Calculated properties

a single W adatom on Al(111) with Zr in a quarter of its top layer by transition-state theory on r2SCAN+rVV10 (remark: not checked against measurements; the adatom is only metastable, as it can enter the surface; the search for paths was incomplete; the adatom is metastable, as it's lower once it enters or rearranges the surface; a saddle lies slightly off the traced path; functionals disagree on its spin; the added element's arrangement is assumed; the prefactor is assumed, and may be tenfold off) => rate constant kex(25 °C) per path for exchange with a surface atom 2.6e+11 s⁻¹
single Sn adatom on the Mo(211) surface by transition-state theory on PBEsol with r2SCAN+rVV10's prefactor (remark: the same calculation in r2SCAN+rVV10 missed its lab check on barriers; the prefactor is assumed, and may be tenfold off) => rate constant kex(25 °C) per path for exchange with a surface atom 9.9e-17 s⁻¹, rate constant kex(100 °C) per path for exchange with a surface atom 4.8e-11 s⁻¹, rate constant kex(250 °C) per path for exchange with a surface atom 0.00014 s⁻¹, rate constant kex(400 °C) per path for exchange with a surface atom 0.56 s⁻¹
single Nb adatom on the Ni(100) surface by transition-state theory on r2SCAN+rVV10 with RPBE's prefactor (remark: this method missed its lab check on barriers; the prefactor is assumed, and may be tenfold off) => rate constant kex(25 °C) per path for exchange with a surface atom 7.5e-07 s⁻¹, rate constant kex(100 °C) per path for exchange with a surface atom 0.0041 s⁻¹, rate constant kex(250 °C) per path for exchange with a surface atom 75 s⁻¹, rate constant kex(400 °C) per path for exchange with a surface atom 17000 s⁻¹
single Co adatom on Ta(110) with Ga in a quarter of its top layer by transition-state theory on r2SCAN+rVV10 (remark: not checked against measurements; the added element's arrangement is assumed; the prefactor is assumed, and may be tenfold off) => rate constant kex(25 °C) per path for exchange with a surface atom 0.19 s⁻¹, rate constant kex(100 °C) per path for exchange with a surface atom 100 s⁻¹, rate constant kex(250 °C) per path for exchange with a surface atom 130000 s⁻¹, rate constant kex(400 °C) per path for exchange with a surface atom 6.8e+06 s⁻¹
single Ti adatom on the Rh(100) surface by transition-state theory on PBEsol with r2SCAN+rVV10's prefactor (remark: the same calculation in r2SCAN+rVV10 missed its lab check on barriers; the prefactor is assumed, and may be tenfold off) => rate constant kex(25 °C) per path for exchange with a surface atom 2.5e-11 s⁻¹, rate constant kex(100 °C) per path for exchange with a surface atom 1e-06 s⁻¹, rate constant kex(250 °C) per path for exchange with a surface atom 0.19 s⁻¹, rate constant kex(400 °C) per path for exchange with a surface atom 160 s⁻¹
single Al adatom on the Ir(100) surface by transition-state theory on r2SCAN+rVV10 (remark: this method missed its lab check on barriers; the prefactor is assumed, and may be tenfold off) => rate constant kex(25 °C) per path for exchange with a surface atom 6.1e-14 s⁻¹, rate constant kex(100 °C) per path for exchange with a surface atom 1.1e-08 s⁻¹, rate constant kex(250 °C) per path for exchange with a surface atom 0.011 s⁻¹, rate constant kex(400 °C) per path for exchange with a surface atom 22 s⁻¹
isolated aluminum adatom on the (110) surface of copper subjected to 3% tensile biaxial strain by transition-state theory on RPBE with r2SCAN+rVV10's prefactor (remark: not checked against measurements; the adatom is metastable, as it's lower once it enters or rearranges the surface; the prefactor is assumed, and may be tenfold off; only a scale, as the barrier is under 3 kT) => rate constant kex(400 °C) per path for exchange with a surface atom 2.5e+11 s⁻¹
single Mg adatom on the Au(111) surface by transition-state theory on r2SCAN+rVV10 (remark: this method missed its lab check on barriers; the prefactor is assumed, and may be tenfold off) => rate constant kex(25 °C) per path for exchange with a surface atom 59 s⁻¹, rate constant kex(100 °C) per path for exchange with a surface atom 8400 s⁻¹, rate constant kex(250 °C) per path for exchange with a surface atom 2.4e+06 s⁻¹, rate constant kex(400 °C) per path for exchange with a surface atom 5.4e+07 s⁻¹
a single Co adatom on Fe(100) by transition-state theory on r2SCAN+rVV10 with RPBE's prefactor (remark: this method missed its lab check on barriers; the prefactor is assumed, and may be tenfold off) => rate constant kex(25 °C) per path for exchange with a surface atom 1.5e-07 s⁻¹, rate constant kex(100 °C) per path for exchange with a surface atom 0.0012 s⁻¹, rate constant kex(250 °C) per path for exchange with a surface atom 35 s⁻¹, rate constant kex(400 °C) per path for exchange with a surface atom 10000 s⁻¹
a single Ni adatom on Pt(100) by transition-state theory on RPBE with r2SCAN+rVV10's prefactor (remark: the same calculation in r2SCAN+rVV10 missed its lab check on barriers; the prefactor is assumed, and may be tenfold off) => rate constant kex(25 °C) per path for exchange with a surface atom 8300 s⁻¹, rate constant kex(100 °C) per path for exchange with a surface atom 460000 s⁻¹, rate constant kex(250 °C) per path for exchange with a surface atom 4.5e+07 s⁻¹, rate constant kex(400 °C) per path for exchange with a surface atom 5.7e+08 s⁻¹